formula & symmetry & functional & avg. distance from Si to its 8 NNs [Å] & avg. distance from Ga to its 8 NNs [Å] \\
\hline
Sc$_4$Ga$_3$Si$_5$ & Cm & r2SCAN & 2.772 & 2.775 \\